1. HF/anatase-TiO2(001) (coverage 1.6 nm⁻², clean starting surface), cell area 1.28 nm²: HSE06//r2SCAN+rVV10 (remark: a rebuilt layer, which a real surface needn't reach; the starting surface has a lower form) VBM of the upper half of the slab vs. vacuum -8.61 eV, conduction band edge of the slab's upper half on the absolute (vacuum) scale -4.91 eV
2. hydroxylated m-ZrO2(001) [7.5 bridging OH nm⁻², 0.9 OH nm⁻² → F], cell area 1.07 nm²: HSE06//r2SCAN+rVV10 VBM of the upper half of the slab vs. vacuum -7.98 eV, conduction band edge of the slab's upper half on the absolute (vacuum) scale -2.46 eV